With DFT (r2SCAN), we obtain for GaSbSSe$_3$ (P1, No. 1) a density of 4.339 g/cm³, a mean distance to the nearest neighbour of 2.366 Å, a lattice constant a of 5.907 Å, a lattice constant b of 5.998 Å, a lattice constant c of 6.467 Å and a mean distance from the Sb site to its 4 nearest neighbours of 2.471 Å.
With DFT (r2SCAN), we obtain for ordered Sr$_{0.8}$Ba$_{0.2}$S (I4/mmm, No. 139) a density of 3.737 g/cm³, a mean distance to the nearest neighbour of 3.013 Å, a lattice constant a of 4.338 Å, a lattice constant c of 30.60 Å and a mean distance from the Ba site to its 6 nearest neighbours of 3.099 Å.
Calculations on Hf$_2$NbTiN$_2$ (Amm2, No. 38) with DFT (r2SCAN) yield a density of 10.29 g/cm³, a mean distance to the nearest neighbour of 2.131 Å, a lattice constant a of 3.163 Å, a lattice constant b of 7.531 Å, a lattice constant c of 7.124 Å and a mean distance from the Nb site to its 3 nearest neighbours of 2.191 Å.
Calculations on Hf2Ga (I4/mcm) with DFT (r2SCAN) yield a density of 12.06 g/cm³, a mean distance to the nearest neighbour of 2.778 Å, a lattice constant a of 6.688 Å, a lattice constant c of 5.254 Å and a mean distance from the Ga site to its 10 nearest neighbours of 2.808 Å. Measurements on it find a = 6.686, c = 5.295 Å (Al2Cu type).
Calculations on tetragonal lead titanate (P4mm, No. 99) (uniaxially strained by -2.4% along [100]) with DFT (r2SCAN) yield a density of 7.593 g/cm³, a mean distance to the nearest neighbour of 1.985 Å, a shortest distance from Pb to its first shell of neighbours of 2.479 Å, a longest distance from Pb to its first shell of neighbours of 2.797 Å and a mean transverse strain of 2.103 %. When unstrained PbTiO3 (P4mm) is measured, the density is 7.9 g/cm³ (single crystal).
With DFT-PBEsol, we obtain for GdNbO4 (I41/amd) a density of 5.877 g/cm³, a mean distance to the nearest neighbour of 1.920 Å, a lattice constant a of 7.309 Å, a lattice constant c of 6.646 Å and a mean distance from the Nb site to its 4 nearest neighbours of 1.842 Å.
Calculations on HgIn$_4$As$_4$Se (R3m, No. 160) with DFT (r2SCAN) yield a density of 6.006 g/cm³, a mean distance to the nearest neighbour of 2.623 Å, a lattice constant a of 4.327 Å, a lattice constant c of 53.14 Å and a mean distance from the Se site to its 4 nearest neighbours of 2.705 Å.
Calculations on La$_2$PtS (R$\bar{3}$m, No. 166) with DFT (r2SCAN) yield a density of 7.706 g/cm³, a mean distance to the nearest neighbour of 2.989 Å, a lattice constant a of 4.153 Å, a lattice constant c of 21.86 Å and a mean distance from the S site to its 6 nearest neighbours of 3.057 Å.
With DFT (r2SCAN), we obtain for CdAl$_2$Se$_4$ (cadmium aluminum selenide) (P$\bar{4}$2m, No. 111) a density of 4.410 g/cm³, a mean distance to the nearest neighbour of 2.447 Å, a lattice constant a of 5.492 Å, a lattice constant c of 6.020 Å and a mean distance from the Cd site to its 4 nearest neighbours of 2.637 Å. In the lab, CdAl2Se4 (tetragonal, chalcopyrite type, I-4) shows a density of 4.54 g/cm³ (calculated from X-ray cell).
With DFT (r2SCAN), we obtain for BeCuGe2As4 (I-42m) a density of 5.247 g/cm³, a mean distance to the nearest neighbour of 2.313 Å, a lattice constant a of 5.429 Å, a lattice constant c of 11.11 Å and a mean distance from the Cu site to its 4 nearest neighbours of 2.347 Å.
Calculations on Mn$_6$SiGe$_2$ (P$\bar{6}$2m, No. 189) with DFT-PBEsol yield a density of 7.195 g/cm³, a mean distance to the nearest neighbour of 2.398 Å, a lattice constant a of 6.361 Å, a lattice constant c of 3.313 Å and a mean distance from the Mn site to its first shell of neighbours of 2.672 Å.
With DFT (r2SCAN), we obtain for Ag2HgSnTeSe3 (Cm) a density of 6.326 g/cm³, a mean distance to the nearest neighbour of 2.632 Å, a lattice constant a of 8.763 Å, a lattice constant b of 8.614 Å, a lattice constant c of 7.597 Å and a β of the conventional cell of 124.6 °.
With hybrid DFT (HSE06), we obtain for Ba$_6$MoWO$_{12}$ (R$\bar{3}$, No. 148) a density of 5.880 g/cm³, a mean distance to the nearest neighbour of 2.141 Å, a lattice constant a of 10.26 Å, a lattice constant c of 12.04 Å, a mean distance from Mo to its 6 nearest neighbours of 1.931 Å and a mean distance from W to its 6 nearest neighbours of 1.929 Å.
Calculations on MgBe$_2$Se$_3$ (Cc, No. 9) with DFT (r2SCAN) yield a density of 3.879 g/cm³, a mean distance to the nearest neighbour of 2.288 Å, a lattice constant a of 6.625 Å, a lattice constant b of 11.59 Å, a lattice constant c of 6.567 Å and a β of the conventional cell of 108.5 °.
With DFT (r2SCAN), we obtain for Cu$_2$CdSnSeSTe$_2$ (Cm, No. 8) a density of 5.698 g/cm³, a mean distance to the nearest neighbour of 2.454 Å, a lattice constant a of 8.452 Å, a lattice constant b of 8.492 Å, a lattice constant c of 7.227 Å and a β of the conventional cell of 125.5 °.
With DFT (r2SCAN), we obtain for Ti2WNi (P4/mmm) a density of 9.560 g/cm³, a mean distance to the nearest neighbour of 2.665 Å, a lattice constant a of 3.115 Å, a lattice constant c of 6.056 Å and a mean distance from the W site to its 14 nearest neighbours of 2.859 Å.